Simulation summary

We ran r2SCAN-L on CIN (Pmmn) and found that its mh* (harmonic average over directions) is 1.184 m_e.